1. an extra Sb atom in amorphous Ta2N, relaxed from the largest voids, mean over sites: RPBE on r²SCAN geometries (remark: the same calculation in r2SCAN missed its lab check; a learned potential made the glass; other atoms move most in some hops; an estimate, as the glass settled further at some sites; some hops don't start from their lowest state; single hops understate the barrier to diffusion) solution energy at the saddle point of the lowest-barrier hop, relative to bulk Sb 2.73 eV
2. ferroelectric orthorhombic (Pca2_1) ZrO2(111) sandwiched between short-circuited Pd(111) electrodes, 6 cation planes thick, fcc Pd strained to fit the film, abrupt single-domain model, polarization counted from cubic fluorite, at the interface that the polarization points away from: r²SCAN+rVV10 (remark: not checked against measurements) surface density of contacts between the film's O and the electrode's Pd 6.6 per nm², length of the shortest contact between oxygen in the film and palladium in the electrode 1.99 angstrom, avg. contact length, film O to electrode Pd 2.09 angstrom, surface density of contacts between the film's Zr and the electrode's Pd 28.4 per nm², length of the shortest contact between zirconium in the film and palladium in the electrode 3.03 angstrom, avg. contact length, film Zr to electrode Pd 3.45 angstrom
3. β-ZrF4(100) carrying one extra ZrF4 formula unit, reaction Zr(NH2)2* + F* + NH3(g) → Zr(NH2)3* + HF(g) at the added Zr atom (originally bonded to 6 F), 1.54 nm² cell: rev-vdW-DF2//r²SCAN+rVV10 (remark: not checked against measurements; a state may be metastable) reaction energy for uptake of the ligand 0.83 eV
4. Mo(211) + 6.2 S/nm² (adsorbed on the bare surface), reaction 1/2 S2(g) → S(surface), 0.97 nm² cell: rev-vdW-DF2//r²SCAN+rVV10 (remark: r2SCAN+rVV10 missed its lab check; r2SCAN+rVV10's magnetism here may be an artefact) average reaction energy from zero to this coverage -3.52 eV, mean reaction energy between 4.1 nm⁻² and this coverage -3.29 eV
5. SiH3CH3 on a tetragonal MoSi2(110) surface terminated by both Mo and Si atoms: rev-vdW-DF2 (remark: this method missed its lab check on binding energies) harmonic ΔG_ads at 200 °C, 10 Pa -0.25 eV, harmonic ΔG_ads at 300 °C, 10 Pa -0.01 eV, harmonic ΔG_ads at 400 °C, 10 Pa 0.23 eV
6. gaseous HiPr-fmd, name: N,N'-diisopropylformamidine: G0W0@ωB97X-D3(BJ)//ωB97X-D3(BJ) EB of occupied level 7 (numbered from the HOMO, degenerate levels grouped) 13.3 eV, EB of occupied level 8 (numbered from the HOMO, degenerate levels grouped) 13.4 eV, EB of occupied level 9 (numbered from the HOMO, degenerate levels grouped) 13.9 eV, EB of occupied level 10 (numbered from the HOMO, degenerate levels grouped) 14.1 eV, EB of occupied level 11 (numbered from the HOMO, degenerate levels grouped) 14.7 eV, EB of occupied level 12 (numbered from the HOMO, degenerate levels grouped) 15.4 eV
7. MgO (space group Fm-3m), B on Mg's site next to a vacancy of Mg, charge 0, spin 1/2, about Cs symmetry, nucleus: B with 3 O at 1.39 to 1.45 Å and 2 Mg at 2.40 Å, part of the defect, 3.34 Å from the atom with the most spin: r²SCAN on HSE06 geometries (remark: HSE06, which gave the structure, may spread the hole too far; in a test radical the isotropic part was over 25% off the all-electron value) ¹¹B Fermi contact term A_iso -0.97 MHz, ¹¹B anisotropic hyperfine constant b (A∥ = a + 2b) 0.43 MHz
8. Q³ α-cristobalite SiO2(101) surface (4.9 SiOH nm⁻²), band of the Si-O stretch of OH bonded to Si (mixed with the bend of OH bonded to Si; motion of the slab's own bonds; the lower in wavenumber of 2 such; 2 modes per cell) at the reacting site after the step O-H* + HfCp2Me2 → O-Hf(C5H5)2Me* + CH4, 1.6 nm² cell: GGA-PBEsol (remark: such values missed their lab check in r2SCAN+rVV10; the product may have lower forms) harmonic band position averaged over modes with intensities as weights 885 cm-1
9. gallium zinc oxide (amorphous, 5 Ga per 1 Zn), Ga atom (with a share of the trapped electrons; neighbours O at 1.87, 1.98 and 2.02 Å; nearest metal Ga at 2.55 Å; 1.49 Å from the defect) at an O vacancy (charge 0; the missing O was bonded to 3 Ga; nearest metals Ga at 1.5 Å, Ga at 1.7 Å, Ga at 2.9 Å, Ga at 3.0 Å and Zn at 3.5 Å): r²SCAN ΔSCF (remark: not checked against measurements; a learned potential made the glass) core-electron binding energy shift ΔCEBE of Ga 2p from the Ga mean in the defect-free film -0.25 eV
10. nitrogen dangling bond with two Ga neighbours and one Al neighbour plus an added F atom, near the interface of Si3N4 grown on the polar faces of Al0.25Ga0.75N, 1.0 Å into the Al0.25Ga0.75N from interface 2, the N face, (000-1), of Al0.25Ga0.75N against Si3N4: r²SCAN (remark: one site in one model; a lower structure may be missing; the passivant doesn't stay bonded at the defect; the defect moves or rebonds away from this site; its depth differs with its charge; the same calculation in HSE06 missed its lab check) (-1/-2) charge transition level above the VBM of Al0.25Ga0.75N 1.27 eV
11. indium gallium oxide (amorphous, 1 In per 2 Ga), O atom (bonded to 4 In; 3.28 Å from the defect) at an O vacancy (charge 0; the missing O was bonded to 2 In and 2 Ga; nearest metals Ga at 1.5 Å, In at 1.8 Å, In at 2.2 Å, Ga at 2.5 Å and Ga at 3.7 Å): r²SCAN (remark: such values missed their lab check; a learned potential made the glass) ¹⁷O quadrupolar coupling constant C_Q -3.08 MHz, EFG asymmetry parameter η 0.45
12. Al3Ni2 (space group P-3m1), random distribution of Cl on the Ni sublattice, 6.0 per 100 lattice sites, or 15% of the Ni sites: LDA on PBEsol geometries (remark: the lattice partly rebuilt itself on relaxing) density of states at the Fermi level 0.26 states/(eV atom)